Crystal  Symmetry  Case  experimental value  Theory  Remark  Result
tetragonal Rb4SSe  P4/mmm, No. 123  -  -  mBEEF  doubtful  m_h* (harmonic average over directions) 3.327 m₀
tetragonal Rb2CaBr2I2  I4/mmm, No. 139  -  -  r2SCAN meta-GGA  doubtful  m_h* (harmonic average over directions) 1.747 m₀
CaThBr6  C2/m  -  -  HSE06+D3(BJ)  -  m_h* (harmonic average over directions) 1.727 m₀; G_VRH 10.09 GPa; VRH Young's modulus 25.78 GPa; highest Gamma-point phonon wavenumber of the calculated cell 228.5 cm^-1; Hill-averaged Poisson ratio 0.277
AuInSTe  Cc  -  -  DFT (PBEsol)  doubtful  m_h* (harmonic average over directions) 0.608 m₀
rhombohedral Al4BP5  R3m, No. 160  -  -  DFT (PBEsol)  -  m_h* (harmonic average over directions) 0.337 m₀
trigonal Cd2Pb2STe3  P3m1, No. 156  -  -  DFT-LDA  doubtful  m_h* (harmonic average over directions) 0.466 m₀
Cu2Ga2SeTe3  C2  -  -  r2SCAN meta-GGA  -  m_h* (harmonic average over directions) 0.191 m₀
trigonal AgTlGeBr6  P312, No. 149  -  -  DFT (PBEsol)  doubtful: the gap is so narrow that the bands may be inverted  m_h* (harmonic average over directions) 0.646 m₀
cubic LiTaIrIn  F-43m, No. 216  -  -  HSE06 hybrid DFT  doubtful  m_h* (harmonic average over directions) 0.355 m₀
CuAl3Ga2O8  Imm2  -  -  r2SCAN meta-GGA  doubtful  m_h* (harmonic average over directions) 4.915 m₀
tetragonal Ba2ScNaO4  P4/mmm, No. 123  -  -  DFT-LDA  doubtful  m_h* (harmonic average over directions) 0.790 m₀
orthorhombic Hf2N2Se  Immm, No. 71  -  -  DFT (PBEsol)  -  m_h* (harmonic average over directions) 0.279 m₀; G_VRH 63.26 GPa; VRH Young's modulus 164.5 GPa; total-energy difference E − E_P63/mmc 68.05 meV per atom; Hill-averaged Poisson ratio 0.300
orthorhombic B5N2P2As  Imm2, No. 44  -  -  EV93  -  m_h* (harmonic average over directions) 0.302 m₀
trigonal Li6PN  P-3m1, No. 164  2:2 superlattice  -  PBEsol+D3(BJ)  -  m_h* (harmonic average over directions) 0.604 m₀
K2TiH6  P-62m  -  -  HLE16  -  m_h* (harmonic average over directions) 3.444 m₀
tetragonal LiCdPO4  I-4, No. 82  -  -  DFT (PBEsol)  -  m_h* (harmonic average over directions) 3.586 m₀; G_VRH 20.62 GPa; VRH Young's modulus 55.57 GPa; C11 86.50 GPa; C12 45.32 GPa
trigonal La6Cu2SiGeSe14  P3, No. 143  -  -  vdW-DF3-opt1  -  m_h* (harmonic average over directions) 0.791 m₀; mixing energy relative to La3CuSiSe7 and La3CuGeSe7 in the P63 structure 0.147 meV per atom
HgCdSSe  P63mc  -  -  r2SCAN meta-GGA  doubtful: the gap is so narrow that the bands may be inverted  m_h* (harmonic average over directions) 0.085 m₀
GaAlSb2  Pmm2  -  Al0.5Ga0.5Sb (alloy, F-43m): Knoop hardness 335 kgf/mm² (polycrystal)  r2SCAN meta-GGA  -  m_h* (harmonic average over directions) 0.131 m₀; G_VRH 33.48 GPa; VRH Young's modulus 83.46 GPa; Hill-averaged Poisson ratio 0.246; hardness (Vickers, empirical estimate) 5.056 GPa
InB3AsPSb2  P1  -  -  HSE06 hybrid DFT  -  m_h* (harmonic average over directions) 0.202 m₀; mixing energy relative to InB3P2Sb2 and InB3As2Sb2 in the C2 structure 0.985 meV per atom
YBiO4  C2/c  -  -  DFT (PBEsol)  -  m_h* (harmonic average over directions) 2.774 m₀; G_VRH 58.90 GPa; VRH Young's modulus 154.4 GPa; Hill-averaged Poisson ratio 0.311; longitudinal wave speed c_L in a polycrystal 5.290 km s⁻¹
monoclinic KRbTl2O2  Cm, No. 8  -  -  r2SCAN+D3(BJ)-ATM  -  m_h* (harmonic average over directions) 1.650 m₀
tetragonal Al2SnSe  I-42d, No. 122  -  -  r2SCAN meta-GGA  doubtful  m_h* (harmonic average over directions) 0.494 m₀
trigonal BeZnSeTe  P3m1, No. 156  -  -  DFT (PBEsol)  -  m_h* (harmonic average over directions) 0.322 m₀; G_VRH 33.80 GPa; VRH Young's modulus 85.93 GPa; C11 109.8 GPa; C12 41.73 GPa